Crystal	Symmetry	System	Theory	Remark	Result
HfZrS2Se2	P3m1, #156	-1.2% biaxial strain in the (0001) plane	r²SCANh	-	calculated energy gap 1.0 eV
Hf2ZrMoN4	P3m1, #156	-	PET-OMAD-S (machine-learned potential)	-	bulk elastic modulus 256 GPa
TaBiV2O10	Pm	-	CHGNet 0.3.0 (machine-learned potential)	without LO-TO splitting	highest-frequency Γ mode without LO–TO splitting 939 cm-1
In2GaAlO6	Cm, #8	+3% biaxial strain in the (001) plane, other dimensions held	PBE	doubtful	m_h* (harmonic average over directions) 2.182 m_e
ordered Hf0.25Zr0.75O2	Amm2, #38	+3% biaxial strain in the (001) plane	HSE06@PBE	-	calculated minimum direct band gap 5.635 eV
Co3BN3	P4/mmm, #123	-	r2SCAN	not the ground state; doubtful: it includes the strain energy of another functional's geometry	formation enthalpy 0.3 eV per atom
ScBi2AlO6	R3, #146	+3% biaxial strain in the (0001) plane, other dimensions held	PBE	-	electron effective mass m* 0.52 m_e
Fe2Pt3MnNi2	Pmm2, #25	-	PBE	not the ground state	density of states within about 0.2 eV of the Fermi energy 0.898 states/eV per atom; spin polarization around the Fermi energy -46.52 %; largest on-site spin moment 3.273 Bohr magnetons